Calculated properties

Formula  Space group  System  Theory  Remark  Result
sinoite (disilicon dinitride oxide)  -  Nb_Si center, in the growth that favours it most  r²SCAN with HSE06 band edges  -  defect formation energy of the +1 charge state for EF at the valence band edge -0.42 eV; defect formation energy of the 0 charge state for EF at the valence band edge 2.89 eV; defect formation energy of the -1 charge state for EF at the valence band edge 7.67 eV; defect formation energy of the -2 charge state for EF at the valence band edge 13.20 eV; defect formation energy of the -3 charge state for EF at the valence band edge 19.58 eV
monoclinic Zn2Ni3O8  No. 12  positive charge carriers (holes)  HSE06+SOC  -  Seebeck coefficient α for a doping density of 1e+18/cm³ at 600 K 805 μV K⁻¹; Seebeck coefficient α for a doping density of 1e+19/cm³ at 600 K 607 μV K⁻¹; Seebeck coefficient α for a doping density of 1e+20/cm³ at 600 K 409 μV K⁻¹; Seebeck coefficient α for a doping density of 1e+21/cm³ at 600 K 213 μV K⁻¹
zinc-blende indium(III) phosphide  No. 216  Ti_In center  HSE  -  zero-phonon line energy E_ZPL for capture of an electron by the defect with charge +1 0.83 eV; Franck–Condon relaxation energy on electron trapping by the +1 charge state 0.19 eV; average phonon energy for electron capture in charge state +1 35 meV; photoluminescence peak energy for radiative recombination of a conduction-band electron with the defect in charge state +1 0.64 eV; 300 K emission peak width (FWHM) for capture of a CBM electron by the +1 charge state 0.25 eV
triclinic VOIBr2  No. 2  -  HSE  -  theoretical smallest direct band-gap energy Eg,dir 1.23 eV; theoretical energy gap including spin-orbit interaction 1.21 eV; theoretical min. direct gap (incl. SOC) 1.23 eV
CaV2O4  Fddd  -  r²SCAN+SOC  -  magnetocrystalline anisotropy constant 0.024 MJ/m³; MAE 0.0064 meV per magnetic atom
t-lanthanum niobate  -  Ti_Nb center, in the growth that favours it most  r²SCAN with HSE06 band edges  further charges may be stable  defect formation energy of the +2 charge state for EF at the valence band edge -0.10 eV; defect formation energy of the -1 charge state for EF at the valence band edge 3.02 eV
cubic BaPt4Bi12  No. 204  -  r²SCAN+rVV10  -  Vzz(Pt) 0.83 ×10²¹ V/m²; Pt-site field-gradient asymmetry parameter 0.00
tetragonal MgIrIn  No. 131  -  r²SCAN  -  Vzz(Ir) -21.7 ×10²¹ V/m²; Ir-site field-gradient asymmetry parameter 0.00
C2/m Ni3Sn4(100) on Pna21 ZnGeN2(120)  -  -  r²SCAN+rVV10  -  interface dipole potential step ΔV -0.39 eV
Sc2(HPO3)3  P63/m  at 300 K  r²SCAN  -  percent of heat-carrying phonon scattering due to four-phonon processes 14; coherences' conductivity κC as a percentage of total lattice thermal conductivity 13
monoclinic hafnium(IV) nitride  No. 12  O_N center, site 4i at 0.15 0 0.34, in the growth that favours it most  r²SCAN with HSE06 band edges  further charges may be stable  defect formation energy of the +1 charge state for EF at the valence band edge -1.73 eV; defect formation energy of the 0 charge state for EF at the valence band edge 0.15 eV
MnCoRuZn  F-43m  -  r²SCAN+SOC  -  magnetocrystalline anisotropy constant -1.12 MJ/m³; MAE -0.18 meV per magnetic atom
hexagonal Mg5Pd2  No. 194  -  r²SCAN  -  lowest-energy plasmon 9.58 eV
orthorhombic VRh2Pt3  No. 70  -  r²SCAN+SOC  -  mL(Rh) with spins along the a direction 0.019 μ_B; orbital magnetic moment of vanadium with spins along the b axis 0.039 μ_B; orbital magnetic moment of rhodium with spins along the b axis 0.004 μ_B
orthorhombic Cs2TeOF4  No. 63  positive charge carriers (holes)  HSE06+SOC  The holes are so heavy that they may hop rather than move in bands, which the calculation assumes  Seebeck coefficient α for a doping density of 1e+18/cm³ at 900 K 874 μV K⁻¹; Seebeck coefficient α for a doping density of 1e+19/cm³ at 900 K 676 μV K⁻¹; Seebeck coefficient α for a doping density of 1e+20/cm³ at 900 K 477 μV K⁻¹; Seebeck coefficient α for a doping density of 1e+21/cm³ at 900 K 278 μV K⁻¹
PtO2(O2)  C2/m  -  r²SCAN+rVV10  -  square root of the per-axis mean-square displacement (MSD) of Pt at 0 K 0.027 Å; square root of the per-axis mean-square displacement (MSD) of O at 0 K 0.082 Å
rhombohedral Sr3Ir2O9  No. 167  -  r²SCAN  -  absolute value of the nuclear quadrupole coupling constant of iridium 16.3 MHz; position of the highest-frequency peak in the iridium NQR spectrum 8.15 MHz
Zr3NiRhAuZn3  P-6  -  r²SCAN  -  absolute value of the nuclear quadrupole coupling constant of gold 238 MHz; position of the highest-frequency peak in the gold NQR spectrum 119 MHz
orthorhombic Sr6Au2Ga  No. 69  -  r²SCAN+rVV10  -  intraband plasma frequency 2.27 eV; root-mean-square Fermi velocity 3.63 ×10⁵ m/s; λ × ρ0 38.8 ×10⁻¹⁶ Ω m²; minimum plasma energy ħω_p 1.63 eV; largest intraband plasma frequency 3.07 eV; figure of merit ρλ along the optimal transport axis 24.4 ×10⁻¹⁶ Ω m²
TaVMn2Fe2Ge2  P-4m2  -  r²SCAN+SOC  -  Mn orbital magnetic moment (spin quantization axis along [110]) 0.031 μ_B; Fe orbital magnetic moment (spin quantization axis along [110]) 0.086 μ_B
LaSb3O9  Cmcm  W on Sb's site, site 8f at 0 0.38 0.59, in the growth that favours it most  r²SCAN with HSE06 band edges  further charges may be stable  defect formation energy of the +1 charge state for EF at the valence band edge -2.19 eV; defect formation energy of the 0 charge state for EF at the valence band edge 0.97 eV; defect formation energy of the -1 charge state for EF at the valence band edge 4.95 eV
orthorhombic FeCo5  No. 65  -  r²SCAN+SOC  -  mL(Fe) with spins along the a direction 0.051 μ_B; orbital moment of Fe for c-axis magnetisation 0.051 μ_B
monoclinic Ba2P7Cl  No. 11  -  HSE06+SOC  -  Seebeck coefficient S of the undoped material in its most conductive direction at 900 K 460 μV K⁻¹; Seebeck coefficient α without doping (second most conductive axis, T = 900 K) -1048 μV K⁻¹; zero-doping Seebeck coefficient at 900 K in the third most conductive principal direction -980 μV K⁻¹
BaTiO3 (11-20) (R3m) with a Bi2OS2 (001) (P4/nmm) overlayer  -  -  r²SCAN+rVV10 with HSE06 band edges  -  valence band lineup (Bi2OS2 measured from BaTiO3) 2.23 eV; conduction band lineup (Bi2OS2 measured from BaTiO3) -0.77 eV
tetragonal Mn4Ir2GaSi  No. 115  -  r²SCAN+SOC  -  orbital moment of Ir for c-axis magnetisation 0.012 μ_B; mL(Ir) with spins along the a direction -0.010 μ_B
monoclinic Ba5Bi2O10  No. 9  positive charge carriers (holes)  HSE06+SOC  The holes are so heavy that they may hop rather than move in bands, which the calculation assumes  Seebeck coefficient α for a doping density of 1e+18/cm³ at 600 K 863 μV K⁻¹; Seebeck coefficient α for a doping density of 1e+19/cm³ at 600 K 665 μV K⁻¹; Seebeck coefficient α for a doping density of 1e+20/cm³ at 600 K 466 μV K⁻¹; Seebeck coefficient α for a doping density of 1e+21/cm³ at 600 K 269 μV K⁻¹
orthorhombic WCoIr2  No. 38  -  r²SCAN+SOC  -  magnetocrystalline anisotropy constant 0.78 MJ/m³; MAE 0.27 meV per magnetic atom
tetragonal LaCo2Ga2  No. 129  -  r²SCAN+SOC  -  orbital moment of La for c-axis magnetisation -0.006 μ_B; mL(La) with spins along the a direction -0.006 μ_B
tetragonal Ag2BeGeS4  No. 82  -  r²SCAN  -  square root of the per-axis mean-square displacement (MSD) of Ag at 0 K 0.053 Å; square root of the per-axis mean-square displacement (MSD) of Be at 0 K 0.070 Å; square root of the per-axis mean-square displacement (MSD) of Ge at 0 K 0.041 Å; square root of the per-axis mean-square displacement (MSD) of S at 0 K 0.052 Å
tetragonal Zr2NbAu  No. 123  197Au Mössbauer spectroscopy  r²SCAN  -  Mössbauer quadrupole splitting of gold -2.85 mm/s; Vzz(Au) -26.9 ×10²¹ V/m²; Au-site field-gradient asymmetry parameter 0.00
tetragonal Co5Al4Si  No. 123  -  r²SCAN  -  lowest-energy plasmon 20.85 eV; spectral width of the hyperbolic regime 0.00 eV
SrTiO3  Imma  Ti on Sr's site  r²SCAN with HSE06 band edges  further charges may be stable; By its imaginary polar vibration the perfect crystal would distort at 0 K, and these numbers are for the undistorted form  classical barrier height Eb for nonradiative h⁺ capture at q = +1 1.10 eV